Computed values

Calculations on the reaction Zr(C2H5)3* + F* → Zr vacancy + ZrF(C2H5)3(g) at a top Zr atom (originally bonded to already come out onto the surface, 6.4 Å from its site, and has 6 F) on fluorinated m-ZrO2(-111) with 18.0 F/nm² (reconstructed surface, 1.33 nm² cell) with ωB97M-V//r2SCAN+rVV10 (remark: not checked against measurements; includes a rearrangement of the surface; the surface has many rebuilt forms, and lower ones may exist; the surface is metastable, as it has a lower form) yield an E_des(etch product) of 2.29 eV.
With r2SCAN on r2SCAN+rVV10 geometries, we obtain for an O atom (in O2; bonded to O, and to C of the surface) of reacted O3 (split into CH3O (with CH3 from the slab, with no bond to the surface) and O2 (on C and Si)) on amorphous SiO2 with 4.1 Si-CH3 per nm² (coverage 0.69 per nm²) (remark: one small patch, and a learned potential made the glass; other products may be lower; less sure, as electrons probably drifted into a level that the hole pulls down) a Bader charge on O in the core-hole state, including the charge of the hole of -0.31 e and a change in adsorbate Bader electron population from the ground state to the core-hole state (overestimates electron transfer) of 0.34.
Calculations on an O atom (neighbours In at 2.08 Å (which has 5 O), In at 2.17 Å (5 O), In at 2.19 Å (5 O), Zn at 2.25 Å (5 O); 2.54 Å from the defect) at an O vacancy (charge +1; the missing O was bonded to 3 In and 1 Ga; nearest metals In at 2.1 Å, In at 2.3 Å, Ga at 2.3 Å, In at 2.5 Å and Ga at 3.4 Å) in amorphous InGaZnO4 with HSE06 on r2SCAN geometries (remark: a learned potential made the glass; it may ionize in a larger cell; this form is never the stable one in HSE06) yield a s-projected atomic spin population (PAW sphere) of 0.009 electrons and a n_p↑ − n_p↓ within the atomic PAW sphere of 0.020 electrons.
With optB88-vdW//rev-vdW-DF2, we obtain for Ru(acac) adsorbed on Ru(10-11) (acac: acetylacetonate) (remark: the same calculation in rev-vdW-DF2 missed its lab check; close to its periodic image, so may depend on the cell's size) a formation energy relative to Ru(s), CH4(g), H2O(g) and H2(g) of 3.89 eV.
With HSE06 on r2SCAN+rVV10 geometries, we obtain for a free-standing (001) film of 6 cation layers cut from polar orthorhombic (Pca21) ZrO2 (polar axis c, with 1 × (3 O replaced by 2 N) on each face per 27 Å² cell, faces named by its polarization as cut) (remark: not checked against measurements; the film left that phase as it relaxed, and what it became depends on the search) a slab excess energy over the bulk crystal and isolated NH3 and H2O at 0 K, divided by the combined area of both faces of 4.390 J m⁻², a ΔE vs. bulk m-phase (P21/c) and free NH3 and H2O at 0 K of 1281.6 meV per cation and an E_vac(P+ face) − E_vac(P− face) of 0.60 eV.
With DD-r2SCAN + one-dimensional multiphonon theory with HSE06 coupling, we obtain for the O_{i}–H_{i} pair in diamond cubic silicon (net magnetization 0 μB (q = +1), 1 μB (q = 0)) (remark: one charge is never the lowest (negative U); from an extrapolated curve; other routes probably dominate; near or past the s-wave limit, so it only shows fast capture; such values missed their lab check badly, and real capture can be far faster) an electron capture cross-section σ_n at 300 K via direct multiphonon emission, defect charge q = +1 before capture of 7.5e-15 cm².
Calculations on a polar Pca2_1 HfO2(001) slab between the (110) faces of two molybdenum electrodes shorted together (8 cation layers thick, bcc Mo strained to match the film, single domain with abrupt interfaces, polarization relative to cubic fluorite) with LDA on r2SCAN+rVV10 geometries (remark: the same calculation in HSE06 missed its lab check) yield an electron SBH at the interface on the tail side of the polarization vector of 1.66 eV, a φ_Bn at the interface where P points from the film into the electrode of 1.87 eV, a hole injection barrier at the electrode from which the polarization points away of 2.66 eV and an E_F − E_V at the interface that the polarisation points towards of 2.44 eV.
With r2SCAN+rVV10, we obtain for a Co_{Al} center in aluminum antimonide (F-43m, no. 216) a number of unpaired electrons per defect of charge 0 of 2, a number of unpaired electrons per defect of charge -1 of 3, a number of unpaired electrons per defect of charge -2 of 2, a Co site-projected magnetic moment inside the PAW augmentation sphere, defect charge 0 of 2.03 Bohr magnetons, a Co site-projected magnetic moment inside the PAW augmentation sphere, defect charge -1 of 2.20 Bohr magnetons and a Co site-projected magnetic moment inside the PAW augmentation sphere, defect charge -2 of 1.78 Bohr magnetons.
Calculations on CO on RuAl(100) with Al termination and an C precoverage of 5.6 per nm² (1.07 nm² surface supercell) with rev-vdW-DF2 (remark: the surface itself rearranges) yield a nearest surface Ru distance from adsorbate C of 1.84 Å and a r(C–O) within the adsorbate of 1.18 Å.
With HSE06 on r2SCAN+rVV10 geometries, we obtain for Sn-substituted ZrO2 (monoclinic, P21/c) with a Sn cation fraction of 12.5% (fully relaxed, single Zr28Sn4O64 SQS) (remark: not checked against measurements) a ΔE relative to the polar Pca2_1 phase of -50.9 meV per formula unit.
Calculations on the reaction MoO2F2* + AlH2* → AlH2F* + MoO2F* on Mo(110) with optB88-vdW//rev-vdW-DF2 (remark: the same calculation in rev-vdW-DF2 missed its lab check; a lower path, on which other bonds change too, may exist) yield a reaction barrier referenced to the separately adsorbed reactants of 0.48 eV.
Calculations on interstitial Mo in monoclinic HfO2 (P21/c) (charge +2, spin 1, about Ci symmetry, nucleus: Hf with 7 O at 2.03 to 2.23 Å, 3.83 Å from the atom with the most spin, mean of 2 alike) with PBEsol on HSE06 geometries (remark: the ground state is unsure) yield a Voronoi spin population of the atom of 0.007 electrons.
With r2SCAN+rVV10, we obtain for the reaction AlCl3 → AlCl2* + Cl* at a full inhibitor layer of aniline (bound by aniline → C6H6N* + ½ H2; 2.0 per nm²), less one molecule per cell, on pristine W(110) (1.48 nm² surface unit cell) a q_Bader of the reacting W atom at the transition state of 0.08 e, a q_Bader of the reacting Al atom at the transition state of 1.77 e and a q_Bader of the reacting Cl atom at the transition state of -0.71 e.
With r2SCAN + spin-orbit coupling, we obtain for TaReSi (P-62m, no. 189) (r2SCAN-relaxed structure) a ⟨v_F⟩ of 2.74 ×10⁵ m/s.
Calculations on adsorbed SiI3OC(CH3)(CHC(CH3)(O)) on NiSi(111) with Ni/Si termination with rev-vdW-DF2 (remark: this method missed its lab check; a lower, chelated state may have been missed) yield an adsorption energy, with more negative values meaning stronger binding of -2.38 eV and a formation energy with gas-phase CH4, H2O, SiH4, HI and H2 molecules as reference of 0.53 eV.
Calculations on Al(acac)(N(CH3)2)2 on the mixed Al/Rh termination of RhAl(110) (acac: acetylacetonate) with rev-vdW-DF2 yield a shortest aluminum-aluminum bond from adsorbate to surface of 3.11 Å, a nearest surface Rh distance from adsorbate C of 2.17 Å, a nearest surface Al distance from adsorbate O of 1.90 Å, a nearest surface Rh distance from adsorbate N of 2.29 Å, a longest carbon-carbon bond length in the adsorbate of 1.52 Å and a r(Al–O) within the adsorbate of 1.81 Å.